DFT results

compound; space group; theory; result
C32H32CuN2O10; P-1; r2SCAN+rVV10; "24 component of the elastic stiffness tensor in Voigt notation 1.2 GPa; 25 component of the elastic stiffness tensor in Voigt notation -2.6 GPa; 26 component of the elastic stiffness tensor in Voigt notation 25.6 GPa; 34 component of the elastic stiffness tensor in Voigt notation -0.8 GPa; 35 component of the elastic stiffness tensor in Voigt notation 1.1 GPa; 36 component of the elastic stiffness tensor in Voigt notation -2.1 GPa"
ScGa2AlS6; C2/c; r²SCAN; computed minimum vertical gap between the valence and conduction bands 1.81 eV
Sc5Ir4Ag; P4/mmm; r²SCAN; "average partial charge on scandium by Bader partitioning 1.62 e; average partial charge on iridium by Bader partitioning -1.74 e; average partial charge on silver by Bader partitioning -1.12 e"
hcp holmium; P63/mmc; r²SCAN; "ε_2 at 3 eV excluding the intraband (Drude) term 13; ε_2 at 5 eV excluding the intraband (Drude) term 3.4"
Sc6RuGe2; P-62m; r²SCAN; "3d-projected electron count per Sc site in the occupied bands 1.8; band center ε_3d − E_F of occupied Sc states -1.74 eV; 4d-projected electron count per Ru site in the occupied bands 7.5; band center ε_4d − E_F of occupied Ru states -2.43 eV; 4s-projected electron count per Ge site in the occupied bands 1.5; band center ε_4s − E_F of occupied Ge states -8.69 eV"
Y3Rh3Ga; Cmcm; r²SCAN; "absorption cross section per unit volume of a small sphere in water from 400 to 700 nm 16 μm²/μm³; absorption cross section per unit volume of a small sphere in water from 700 to 1350 nm 5.6 μm²/μm³"
Ra2Cu3O4Br2; I4/mmm; r2SCAN+U; "shortest Cu–O distance 1.93 Å; shortest Ra–O distance 2.85 Å; shortest Ra–Br distance 3.37 Å"
AuPSe4; P-1; r2SCAN+rVV10; "5d-projected electron count per Au site in the occupied bands 9.3; occupied Au 5d band center relative to the valence band maximum -4.58 eV; 3p-projected electron count per P site in the occupied bands 2.9; 4p-projected electron count per Se site in the occupied bands 4.3; occupied Se 4p band center relative to the valence band maximum -2.75 eV"
Nb12InSb3; Pmmm; r²SCAN; "ε_2 at 3 eV excluding the intraband (Drude) term 22; ε_2 at 5 eV excluding the intraband (Drude) term 9.6"
Nb2V2W3; C2/m; r²SCAN; "Nb 4d projected DOS at the Fermi level (states/eV per Nb atom) 0.58; V 3d projected DOS at the Fermi level (states/eV per V atom) 1.08; W 5d projected DOS at the Fermi level (states/eV per W atom) 0.41"
BaTh(PO4)2; C2; r²SCAN; formation energy from the elements -3.2 eV atom⁻¹
Sr2NiRuIn4; Amm2; r²SCAN; "principal component of the electric field gradient at the nickel site 2.07 ×10²¹ V/m²; Ni quadrupolar asymmetry parameter η_Q 0.79; magnitude of the Ni quadrupole coupling constant 8.09 MHz; position of the highest-frequency peak in the nickel NQR spectrum 4.45 MHz; principal component of the electric field gradient at the ruthenium site -4.16 ×10²¹ V/m²; Ru quadrupolar asymmetry parameter η_Q 0.64"